[r²SCAN on PBEsol geometries] Ir (Fm-3m, no. 225), random substitution of iridium by vanadium, 2.9 defects per 100 lattice sites: g(E_F), electronic density of states per atom at the Fermi level = 0.85 states/(eV atom)
[RPBE on rescaled r²SCAN geometries] Re (P63/mmc, no. 194), isolated 1.78 nm thick (0001) slab, 8-layer slab: g(E_F), electronic density of states per atom at the Fermi level = 0.592 states/(eV atom)
[LDA on PBEsol geometries] ZrN (Fm-3m, no. 225), random substitution of zirconium by ruthenium, c = 2.9/100 per lattice site, or 6% relative to Zr sites only: g(E_F), electronic density of states per atom at the Fermi level = 0.33 states/(eV atom)
[PBEsol on rescaled r²SCAN geometries] OsSi (Pm-3m), free-standing 0.62 nm thick (110) film, 3 atomic layers: g(E_F), electronic density of states per atom at the Fermi level = 0.610 states/(eV atom)